Computed values

Within r2SCAN meta-GGA, Mg-site Bi in cubic ordered Mg$_{0.25}$Zn$_{0.75}$Se [P$\bar{4}$3m, cubic] (ordered alloy) is found to have a bismuth Bader net charge at a total defect charge of +1 of 1.12 e.